Relaxed structures from a DFT study of SiH3SiH2 adsorbed on Ru(0001) precovered with 1.3 hfac per nm²

They can include metastable forms and reference structures, such as a clean host or a free molecule. Learned potentials proposed many of the starting structures, and made any amorphous part.

A slab (C10F12H7O4Ru100Si2), relaxed in rev-vdW-DF2 with the first 50 atoms held:
135
Lattice="13.5531 0 0 -6.7765 11.7373 0 0 0 25" pbc="T T F"
Ru 0 1.565 6
Ru 2.711 1.565 6
Ru 5.421 1.565 6
Ru 8.132 1.565 6
Ru 10.842 1.565 6
Ru -1.355 3.912 6
Ru 1.355 3.912 6
Ru 4.066 3.912 6
Ru 6.777 3.912 6
Ru 9.487 3.912 6
Ru -2.711 6.26 6
Ru 0 6.26 6
Ru 2.711 6.26 6
Ru 5.421 6.26 6
Ru 8.132 6.26 6
Ru -4.066 8.607 6
Ru -1.355 8.607 6
Ru 1.355 8.607 6
Ru 4.066 8.607 6
Ru 6.776 8.607 6
Ru -5.421 10.955 6
Ru -2.711 10.955 6
Ru 0 10.955 6
Ru 2.711 10.955 6
Ru 5.421 10.955 6
Ru 1.355 0.782 8.138
Ru 4.066 0.782 8.138
Ru 6.777 0.782 8.138
Ru 9.487 0.782 8.138
Ru 12.198 0.782 8.138
Ru 0 3.13 8.138
Ru 2.711 3.13 8.138
Ru 5.421 3.13 8.138
Ru 8.132 3.13 8.138
Ru 10.843 3.13 8.138
Ru -1.355 5.477 8.138
Ru 1.355 5.477 8.138
Ru 4.066 5.477 8.138
Ru 6.777 5.477 8.138
Ru 9.487 5.477 8.138
Ru -2.711 7.825 8.138
Ru 0 7.825 8.138
Ru 2.711 7.825 8.138
Ru 5.421 7.825 8.138
Ru 8.132 7.825 8.138
Ru -4.066 10.172 8.138
Ru -1.355 10.172 8.138
Ru 1.355 10.172 8.138
Ru 4.066 10.172 8.138
Ru 6.777 10.172 8.138
Ru 1.336 3.932 10.239
Ru 2.726 10.944 10.243
Ru 0 1.566 10.277
Ru 2.697 1.571 10.27
Ru 5.42 1.561 10.289
Ru 8.124 1.561 10.272
Ru 10.85 1.561 10.272
Ru -1.36 3.911 10.283
Ru 4.065 3.917 10.255
Ru 6.787 3.919 10.28
Ru 9.49 3.908 10.273
Ru -2.715 6.267 10.255
Ru -0.005 6.267 10.278
Ru 2.698 6.269 10.252
Ru 5.408 6.26 10.279
Ru 8.128 6.265 10.268
Ru -4.082 8.597 10.262
Ru -1.366 8.611 10.279
Ru 1.358 8.612 10.278
Ru 4.054 8.6 10.272
Ru 6.783 8.617 10.267
Ru -5.436 10.964 10.278
Ru -2.696 10.953 10.284
Ru 0.007 10.96 10.272
Ru 5.42 10.96 10.27
Ru 1.31 0.796 12.335
Ru 12.211 0.779 12.335
Ru 4.045 0.859 12.346
Ru -0.012 3.112 12.343
Ru 2.667 3.142 12.346
Ru 8.137 3.069 12.346
Ru 10.866 3.107 12.332
Ru 1.335 5.515 12.332
Ru 0.01 7.828 12.329
Ru 2.704 7.831 12.337
Ru 5.423 7.847 12.331
Ru 4.106 10.147 12.321
Ru 6.749 10.186 12.333
Ru 6.755 0.791 12.437
Ru 9.555 0.752 12.371
Ru 5.436 3.137 12.4
Ru -1.308 5.446 12.408
Ru 9.424 5.428 12.384
Ru 4.035 5.504 12.379
Ru 6.736 5.467 12.362
Ru 8.04 7.809 12.371
Ru -2.692 7.856 12.428
Ru 1.406 10.128 12.393
Ru -1.313 10.212 12.358
Ru -4.069 10.274 12.384
H -0.043 4.744 13.475
H -3.97 10.521 14.048
O 7.685 1.897 14.084
O 4.443 2.062 14.096
O 5.921 4.495 14.112
H 9.248 5.33 14.066
Si -2.685 6.208 14.139
Si -4.157 8.694 14.125
O -0.536 11.21 14.093
C 8.809 1.117 14.33
C 0.689 10.604 14.348
C 3.339 2.859 14.35
C 4.705 5.091 14.379
C 1.905 11.404 14.432
C 3.489 4.305 14.454
H 2.654 4.81 14.945
F 10.163 2.984 15.028
F 5.714 7.173 15.048
H 2.728 10.916 14.956
F 1.981 0.998 15.052
F -0.334 8.562 15.115
C 9.716 1.74 15.389
C 2.416 2.247 15.4
C 4.818 6.207 15.412
C 0.572 9.534 15.432
F 10.812 0.985 15.632
F 1.314 3.004 15.616
H -2.669 6.155 15.634
F 3.633 6.824 15.63
H -4.225 8.712 15.62
F 1.751 8.917 15.669
F 9.058 1.899 16.558
F 3.056 2.11 16.583
F 5.249 5.716 16.597
F 0.153 10.081 16.597

A slab (C10F12H7O4Ru100Si2), relaxed in rev-vdW-DF2 with the first 50 atoms held:
135
Lattice="13.5531 0 0 -6.7765 11.7373 0 0 0 25" pbc="T T F"
Ru 0 1.565 6
Ru 2.711 1.565 6
Ru 5.421 1.565 6
Ru 8.132 1.565 6
Ru 10.842 1.565 6
Ru -1.355 3.912 6
Ru 1.355 3.912 6
Ru 4.066 3.912 6
Ru 6.777 3.912 6
Ru 9.487 3.912 6
Ru -2.711 6.26 6
Ru 0 6.26 6
Ru 2.711 6.26 6
Ru 5.421 6.26 6
Ru 8.132 6.26 6
Ru -4.066 8.607 6
Ru -1.355 8.607 6
Ru 1.355 8.607 6
Ru 4.066 8.607 6
Ru 6.776 8.607 6
Ru -5.421 10.955 6
Ru -2.711 10.955 6
Ru 0 10.955 6
Ru 2.711 10.955 6
Ru 5.421 10.955 6
Ru 1.355 0.782 8.138
Ru 4.066 0.782 8.138
Ru 6.777 0.782 8.138
Ru 9.487 0.782 8.138
Ru 12.198 0.782 8.138
Ru 0 3.13 8.138
Ru 2.711 3.13 8.138
Ru 5.421 3.13 8.138
Ru 8.132 3.13 8.138
Ru 10.843 3.13 8.138
Ru -1.355 5.477 8.138
Ru 1.355 5.477 8.138
Ru 4.066 5.477 8.138
Ru 6.777 5.477 8.138
Ru 9.487 5.477 8.138
Ru -2.711 7.825 8.138
Ru 0 7.825 8.138
Ru 2.711 7.825 8.138
Ru 5.421 7.825 8.138
Ru 8.132 7.825 8.138
Ru -4.066 10.172 8.138
Ru -1.355 10.172 8.138
Ru 1.355 10.172 8.138
Ru 4.066 10.172 8.138
Ru 6.777 10.172 8.138
Ru 4.087 3.93 10.246
Ru 5.433 10.97 10.248
Ru 0.021 1.57 10.286
Ru 2.717 1.567 10.272
Ru 5.42 1.567 10.281
Ru 8.136 1.552 10.285
Ru 10.87 1.57 10.253
Ru -1.356 3.918 10.271
Ru 1.351 3.911 10.25
Ru 6.789 3.903 10.281
Ru 9.484 3.899 10.273
Ru -2.713 6.26 10.269
Ru 0.01 6.258 10.282
Ru 2.721 6.266 10.268
Ru 5.423 6.272 10.277
Ru 8.131 6.264 10.255
Ru -4.058 8.591 10.261
Ru -1.358 8.618 10.273
Ru 1.368 8.603 10.281
Ru 4.064 8.621 10.284
Ru 6.78 8.613 10.276
Ru 2.701 10.95 10.255
Ru -5.426 10.955 10.279
Ru -2.698 10.96 10.281
Ru 0.006 10.964 10.278
Ru 4.094 0.791 12.33
Ru 12.192 0.77 12.306
Ru 5.428 3.102 12.34
Ru 8.13 3.106 12.34
Ru 10.822 3.092 12.315
Ru 4.078 5.508 12.327
Ru -0.047 7.819 12.329
Ru 5.427 7.839 12.335
Ru -1.369 10.153 12.329
Ru 6.748 10.181 12.327
Ru 6.785 0.747 12.368
Ru 1.333 0.831 12.364
Ru 9.515 0.796 12.378
Ru -0.069 3.104 12.444
Ru 2.743 3.13 12.352
Ru -1.322 5.441 12.355
Ru 6.721 5.435 12.406
Ru 9.544 5.416 12.399
Ru 1.377 5.478 12.369
Ru -2.639 7.799 12.364
Ru 2.712 7.864 12.363
Ru 4.102 10.174 12.371
Ru -4.072 10.262 12.389
Ru 8.094 7.849 12.452
Ru 1.279 10.122 12.455
H 5.475 4.729 13.476
O 0.951 2.049 14.118
O -0.511 4.504 14.127
H 9.712 5.282 14.077
Si 8.088 6.187 14.143
Si -3.977 8.681 14.131
O 2.284 9.081 14.112
H -4.136 10.507 14.057
O 0.853 11.538 14.125
C 8.861 0.384 14.369
C 2.065 2.844 14.35
C 1.922 4.292 14.448
C 0.715 5.09 14.38
C 3.404 9.858 14.364
C 3.284 11.307 14.46
H 2.764 4.793 14.932
F -0.137 7.282 14.939
H 10.903 0.058 14.956
F 7.894 2.502 14.992
F 3.422 0.983 15.055
F 4.694 7.95 15.062
C 8.774 1.521 15.381
C 2.996 2.237 15.396
C 0.61 6.221 15.399
C 4.321 9.222 15.404
F 9.969 2.124 15.581
F 4.104 2.99 15.594
H 8.07 6.123 15.638
H -3.906 8.692 15.626
F 5.459 9.935 15.586
F 1.814 6.709 15.754
F -0.011 5.793 16.521
F 8.333 1.076 16.578
F 2.368 2.112 16.589
F 3.703 9.127 16.603

A slab (C10F12H7O4Ru100Si2), relaxed in rev-vdW-DF2 with the first 50 atoms held:
135
Lattice="13.5531 0 0 -6.7765 11.7373 0 0 0 25" pbc="T T F"
Ru 0 1.565 6
Ru 2.711 1.565 6
Ru 5.421 1.565 6
Ru 8.132 1.565 6
Ru 10.842 1.565 6
Ru -1.355 3.912 6
Ru 1.355 3.912 6
Ru 4.066 3.912 6
Ru 6.777 3.912 6
Ru 9.487 3.912 6
Ru -2.711 6.26 6
Ru 0 6.26 6
Ru 2.711 6.26 6
Ru 5.421 6.26 6
Ru 8.132 6.26 6
Ru -4.066 8.607 6
Ru -1.355 8.607 6
Ru 1.355 8.607 6
Ru 4.066 8.607 6
Ru 6.776 8.607 6
Ru -5.421 10.955 6
Ru -2.711 10.955 6
Ru 0 10.955 6
Ru 2.711 10.955 6
Ru 5.421 10.955 6
Ru 1.355 0.782 8.138
Ru 4.066 0.782 8.138
Ru 6.777 0.782 8.138
Ru 9.487 0.782 8.138
Ru 12.198 0.782 8.138
Ru 0 3.13 8.138
Ru 2.711 3.13 8.138
Ru 5.421 3.13 8.138
Ru 8.132 3.13 8.138
Ru 10.843 3.13 8.138
Ru -1.355 5.477 8.138
Ru 1.355 5.477 8.138
Ru 4.066 5.477 8.138
Ru 6.777 5.477 8.138
Ru 9.487 5.477 8.138
Ru -2.711 7.825 8.138
Ru 0 7.825 8.138
Ru 2.711 7.825 8.138
Ru 5.421 7.825 8.138
Ru 8.132 7.825 8.138
Ru -4.066 10.172 8.138
Ru -1.355 10.172 8.138
Ru 1.355 10.172 8.138
Ru 4.066 10.172 8.138
Ru 6.777 10.172 8.138
Ru 4.072 3.916 10.244
Ru 2.721 10.95 10.242
Ru -0.006 1.575 10.287
Ru 2.699 1.565 10.259
Ru 5.421 1.562 10.275
Ru 8.125 1.558 10.27
Ru 10.844 1.563 10.276
Ru -1.353 3.906 10.287
Ru 1.354 3.925 10.258
Ru 6.791 3.917 10.267
Ru 9.486 3.91 10.276
Ru -2.73 6.277 10.255
Ru 0.006 6.265 10.296
Ru 2.705 6.252 10.276
Ru 5.417 6.263 10.271
Ru 8.126 6.265 10.259
Ru -4.08 8.596 10.252
Ru -1.374 8.617 10.284
Ru 1.363 8.608 10.289
Ru 4.052 8.605 10.271
Ru 6.787 8.622 10.271
Ru -5.439 10.958 10.277
Ru -2.697 10.952 10.271
Ru 0.007 10.967 10.269
Ru 5.417 10.961 10.274
Ru 1.321 0.786 12.325
Ru 4.042 0.829 12.308
Ru 12.206 0.782 12.333
Ru 5.418 3.149 12.299
Ru 10.862 3.098 12.329
Ru 6.755 5.483 12.325
Ru 5.44 7.838 12.323
Ru -0.029 7.857 12.325
Ru 4.092 10.145 12.316
Ru 6.738 10.189 12.335
Ru 9.547 0.756 12.378
Ru 2.756 3.091 12.374
Ru 8.103 3.097 12.357
Ru 0.005 3.162 12.365
Ru 9.405 5.429 12.395
Ru -1.351 5.462 12.367
Ru 4.129 5.462 12.396
Ru 2.692 7.804 12.365
Ru 8.035 7.807 12.381
Ru -2.713 7.879 12.437
Ru 1.393 10.145 12.384
Ru -1.319 10.228 12.352
Ru -4.077 10.29 12.387
Ru 6.701 0.814 12.477
Ru 1.295 5.512 12.476
H -4.037 10.656 14.022
O 7.678 1.902 14.097
O 0.869 4.133 14.101
H -1.307 5.249 14.062
H 9.282 5.251 14.071
Si -2.733 6.262 14.144
O 2.226 6.593 14.09
Si -4.191 8.745 14.122
O -0.539 11.202 14.109
C 8.807 1.122 14.335
C 2.105 3.546 14.338
C 3.37 5.841 14.347
C 0.695 10.599 14.349
C 3.292 4.389 14.436
C 1.904 11.409 14.434
H 2.733 10.921 14.948
F 10.179 2.982 15.02
H 4.135 3.923 14.952
F -0.18 8.44 14.993
F 1.109 1.483 15.073
F 4.593 7.772 15.102
C 9.721 1.742 15.388
C 2.019 2.448 15.395
C 4.245 6.493 15.417
C 0.583 9.505 15.41
F 10.81 0.981 15.634
F 3.21 1.829 15.583
F 5.393 5.803 15.62
H -2.756 6.248 15.637
H -4.229 8.778 15.617
F 1.784 9.011 15.768
F -0.02 9.979 16.524
F 9.066 1.916 16.558
F 1.631 2.957 16.588
F 3.589 6.551 16.6

A slab (C10F12H7O4Ru100Si2), relaxed in rev-vdW-DF2 with the first 50 atoms held:
135
Lattice="13.5531 0 0 -6.7765 11.7373 0 0 0 25" pbc="T T F"
Ru 0 1.565 6
Ru 2.711 1.565 6
Ru 5.421 1.565 6
Ru 8.132 1.565 6
Ru 10.842 1.565 6
Ru -1.355 3.912 6
Ru 1.355 3.912 6
Ru 4.066 3.912 6
Ru 6.777 3.912 6
Ru 9.487 3.912 6
Ru -2.711 6.26 6
Ru 0 6.26 6
Ru 2.711 6.26 6
Ru 5.421 6.26 6
Ru 8.132 6.26 6
Ru -4.066 8.607 6
Ru -1.355 8.607 6
Ru 1.355 8.607 6
Ru 4.066 8.607 6
Ru 6.776 8.607 6
Ru -5.421 10.955 6
Ru -2.711 10.955 6
Ru 0 10.955 6
Ru 2.711 10.955 6
Ru 5.421 10.955 6
Ru 1.355 0.782 8.138
Ru 4.066 0.782 8.138
Ru 6.777 0.782 8.138
Ru 9.487 0.782 8.138
Ru 12.198 0.782 8.138
Ru 0 3.13 8.138
Ru 2.711 3.13 8.138
Ru 5.421 3.13 8.138
Ru 8.132 3.13 8.138
Ru 10.843 3.13 8.138
Ru -1.355 5.477 8.138
Ru 1.355 5.477 8.138
Ru 4.066 5.477 8.138
Ru 6.777 5.477 8.138
Ru 9.487 5.477 8.138
Ru -2.711 7.825 8.138
Ru 0 7.825 8.138
Ru 2.711 7.825 8.138
Ru 5.421 7.825 8.138
Ru 8.132 7.825 8.138
Ru -4.066 10.172 8.138
Ru -1.355 10.172 8.138
Ru 1.355 10.172 8.138
Ru 4.066 10.172 8.138
Ru 6.777 10.172 8.138
Ru 1.376 8.606 10.246
Ru 0.002 1.571 10.272
Ru 2.706 1.568 10.275
Ru 5.416 1.573 10.276
Ru 8.134 1.562 10.255
Ru 10.848 1.551 10.261
Ru -1.336 3.902 10.273
Ru 1.359 3.927 10.289
Ru 4.056 3.908 10.286
Ru 6.764 3.91 10.276
Ru 9.488 3.902 10.28
Ru 8.136 6.24 10.255
Ru -2.71 6.267 10.273
Ru 0.003 6.25 10.261
Ru 2.702 6.266 10.277
Ru 5.424 6.263 10.278
Ru -4.055 8.624 10.257
Ru -1.365 8.616 10.253
Ru 4.071 8.62 10.285
Ru 6.766 8.62 10.258
Ru -5.424 10.95 10.274
Ru 0.014 10.943 10.276
Ru 5.43 10.937 10.274
Ru -2.703 10.969 10.271
Ru 2.716 10.96 10.284
Ru 1.335 0.814 12.335
Ru 4.056 0.825 12.344
Ru 0.026 3.133 12.332
Ru 2.711 3.1 12.334
Ru 5.379 3.136 12.332
Ru 4.058 5.433 12.321
Ru -1.395 5.515 12.332
Ru 9.468 5.48 12.321
Ru 5.436 7.788 12.332
Ru 8.14 7.799 12.277
Ru -0.008 7.867 12.293
Ru -4.064 10.174 12.346
Ru -1.338 10.168 12.332
Ru 1.374 10.161 12.337
Ru 4.072 10.178 12.336
Ru 6.705 0.744 12.409
Ru 9.493 0.759 12.449
Ru 12.253 0.762 12.36
Ru 8.103 3.201 12.385
Ru 10.863 3.191 12.386
Ru 6.741 5.538 12.376
Ru -2.667 7.778 12.365
Ru 2.708 7.837 12.361
Ru 1.352 5.482 12.496
Ru 6.791 10.172 12.533
H 5.443 0.031 13.468
Si 8.043 1.55 14.149
H 8.06 3.367 14.076
H 10.881 3.401 14.068
O -1.711 6.721 14.066
O 6.334 6.863 14.068
Si 10.957 1.555 14.151
C -0.413 7.259 14.285
O 2.632 7.469 14.34
C 7.461 7.702 14.281
O -4.352 10.204 14.327
C 0.566 6.147 14.495
C 1.989 6.303 14.517
C 7.011 9.109 14.511
C -5.674 10.248 14.547
F 4.08 5.229 14.92
F 1.189 0.853 15.049
H 0.168 5.271 15.021
F 8.845 5.856 14.976
H 6.058 9.208 15.047
F -1.471 9.233 15.131
C 2.797 5.36 15.404
C 8.337 7.082 15.368
C -0.501 8.309 15.393
F 2.276 4.117 15.504
C -6.009 11.372 15.524
H 7.95 1.557 15.642
H 10.987 1.61 15.645
F 0.657 8.982 15.569
F -4.172 7.85 15.706
F 6.227 11.478 15.806
F 7.62 6.837 16.493
F -0.822 7.737 16.582
F 2.911 5.858 16.651
F -5.362 11.174 16.691
